First-principles data

compound; space group; theory; remark; Debye mean of the sound speeds [km/s]; highest sound speed in any direction [km/s]; lowest sound speed in any direction [km/s]; acoustic impedance of a polycrystal [MRayl]; least lattice thermal conductivity at 300 K by Cahill's model [W/(m K)]
Sr3Mg3CuHg2; P-62m, no. 189; r2SCAN meta-GGA; metallic, and in good metals electrons carry most of the heat; 1.50; 3.24; 0.99; 15.7; 0.33
MgGa2Br8; C2/m, no. 12; r²SCAN+rVV10; -; 1.26; 3.21; 0.63; 8.6; 0.26
Zn2GaSbN4; Pc; r2SCAN meta-GGA; -; 4.01; 7.07; 3.28; 41.4; 1.18
EuTe2; P4/nmm, no. 129; r²SCAN+rVV10; metallic, and in good metals electrons carry most of the heat; 1.90; 4.00; 1.43; 23.6; 0.37
RhF3; R-3c; r2SCAN meta-GGA; -; 2.78; 5.73; 1.93; 26.2; 0.96
NiAsP7; C2/m, no. 12; r²SCAN+rVV10; -; 3.84; 7.66; 2.93; 20.4; 0.91
TiBe; Pm-3m, no. 221; r2SCAN meta-GGA; metallic, and in good metals electrons carry most of the heat; 5.10; 8.84; 3.50; 30.1; 1.36
Cs2ThO3; C2/m; r2SCAN meta-GGA; -; 1.96; 4.32; 1.10; 24.8; 0.49
CoPS; Pmn21, no. 31; r2SCAN meta-GGA; -; 5.50; 8.97; 4.25; 40.5; 1.36
BaGa2Te4; Cccm, no. 66; r2SCAN meta-GGA; -; 1.80; 3.35; 1.40; 14.6; 0.30